DFT results

| Formula | Symmetry | Functional | Bulk modulus B_0 [GPa] | measured |
|---|---|---|---|---|
| fluorite-type BaBr2 | Fm-3m | PET-MAD-S 1.6 (machine-learned potential) | 25 | BaBr2 (Pnma): bulk modulus 38.6 GPa |